Calculated properties

Mo₂AcCsO₈ (space group No. 164) / r²SCAN shifted to the HSE06 gap / onset of direct absorption at 1 per μm 5.84 eV / theoretical onset above band gap 0.03 eV / onset of direct absorption at 10 per μm 5.97 eV / direct absorption at 589 nm 0.00 per μm / efficiency of an ideal solar cell 0.5 μm thick by direct absorption 0.0 %
ScFeRu (space group Imma) / r²SCAN / field gradient Vzz (Sc) 0.22 ×10²¹ V/m² / field gradient's asymmetry (Sc) 0.83 / quadrupole coupling size (Sc) 1.16 MHz / highest NQR line (Sc) 0.230 MHz / field gradient Vzz (Fe) -4.53 ×10²¹ V/m² / field gradient's asymmetry (Fe) 0.07
AuAgPdFe (space group No. 99) / r²SCAN / elastic constant (C11) 214 GPa / elastic constant (C12) 99.9 GPa / elastic constant (C13) 125 GPa / elastic constant (C33) 175 GPa / elastic constant (C44) 55.5 GPa / elastic constant (C66) 28.0 GPa
Sc2HfRh4Zn (space group R-3m) / r²SCAN / unscreened plasma energy of free electrons 3.36 eV / least unscreened plasma energy over polarisations 3.27 eV / lowest plasmon 12.32 eV / plasmonic quality −ε1/ε2 at 633 nm 0.21 / sunlight absorbed by an opaque piece 44 % / daylight through a 10 nm film 39 %
Ba2MgAl2 (space group C2/m) / r²SCAN / nearest neighbours (Al–Al) 2.56 Å / nearest neighbours (Mg–Al) 2.95 Å / nearest neighbours (Ba–Mg) 3.49 Å / nearest neighbours (Ba–Al) 3.53 Å
Na3GaP2 (space group Ibam) / r²SCAN shifted to the HSE06 gap / refractive index at 589 nm (along a) 3.18 / refractive index at 589 nm (along b) 3.16 / refractive index at 589 nm (along c) 3.35
TiGa₂InBr₆ (space group No. 2) / r²SCAN+U+rVV10 / energy of formation -0.90 eV/atom
PdNa₂Cl₄ (space group No. 130) / r²SCAN shifted to the HSE06 gap / refractive index at long wavelengths 1.76 / electronic permittivity 3.10 / refractive index at 589 nm 1.81 / birefringence at long wavelengths 0.232 / birefringence at 589 nm 0.270 / Abbe number 22
CrFeRh (space group I4mm) / r²SCAN / field gradient Vzz (Cr) -0.26 ×10²¹ V/m² / field gradient's asymmetry (Cr) 0.00 / quadrupole coupling size (Cr) 0.931 MHz / highest NQR line (Cr) 0.465 MHz / field gradient Vzz (Fe) 1.04 ×10²¹ V/m² / field gradient's asymmetry (Fe) 0.00
C₉H₁₀N₂O₄S (space group No. 4) / r²SCAN+rVV10 / nearest neighbours (H–N) 1.01 Å / nearest neighbours (C–H) 1.08 Å / nearest neighbours (C–O) 1.23 Å / nearest neighbours (C–C) 1.37 Å / nearest neighbours (C–S) 1.71 Å
Pd₃IrLa₂Ge₄ (space group No. 99) / r²SCAN / electrons per atom (filled shells, La 5d) 2.1 / band centre from the Fermi level (filled shells, La 5d) -2.57 eV / electrons per atom (filled shells, La 4f) 0.2 / band centre from the Fermi level (filled shells, La 4f) -1.98 eV / electrons per atom (filled shells, Ir 5d) 8.0 / band centre from the Fermi level (filled shells, Ir 5d) -2.91 eV
AlCuNi₄ (space group No. 2) / r²SCAN / mean Bader basin volume (Ni) 12.3 Å³ / mean Bader basin volume (Cu) 11.6 Å³ / mean Bader basin volume (Al) 5.4 Å³